First-principles data

formula, symmetry, case, theory, "Ea(H₂S(g) dissociative adsorption, RPBE) [eV]", DFT-RPBE transition state energy for dissociative chemisorption of H₂S [eV], "final-state energy EFS for H₂S dissociation (adjacent fragments, RPBE) [eV]"
PtPb3, P63/mcm, (10-10) surface, RPBE, 0.57, 0.57, 0.03